Calculated properties

[a collision-limit estimate on r2SCAN-D4//PBE0-D3(BJ) with Lindemann falloff] the gas-phase reaction AlH(CH3)Br → AlH(CH3) + Br (remark: not checked against measurements): log10 of the upper limit to the rate constant in s⁻¹ at 300 °C in 100 Pa of N2 = -23.0
[r²SCAN] amorphous oxide with a metal composition of In:Ga:Zn = 2:1:1, Ga atom (bonded to 4 O; 2.41 Å from the defect) at interstitial H (charge +1; as a hydroxyl; nearest metals Ga at 2.4 Å, In at 2.5 Å, Zn at 2.6 Å, In at 2.6 Å and Zn at 3.0 Å) (remark: not checked against measurements; a learned potential made the glass; without the cell's charged background, about 0.2 eV higher per unit of positive charge; with the core hole its sign may differ): ΔEB(Ga 1s, initial state) with respect to the pristine-film Ga average = -0.11 eV, initial-state gallium 1s core-electron binding energy minus that of the same atom without the defect = 0.04 eV
[ωB97M-V/SMD//B3LYP-D4] Si-O bond breaking by H2O, with assistance from H3PO4, in the water-solvated SiF3-OSi(OH)3 cluster model of SiO2, associative pathway, 3 additional explicit waters, etchant concentration 1 mol/L (remark: this method missed its lab check; in ωB97M-V/SMD it lies below a neighboring minimum, so is no barrier from that side): Gibbs energy ΔG of transition state 3 (involving 2 hydrogen transfers) at 25 °C referenced to the reactants at infinite separation = 18.7 kJ/mol
[r²SCAN] Cd diffusion in the Σ9 symmetric tilt grain boundary of fcc Cu with (221) boundary plane and [1-10] tilt axis (remark: this method missed its lab check): diffusion activation energy along [1-10], including any defect formation = 0.80 eV, diffusion activation energy along [11-4], including any defect formation = 1.30 eV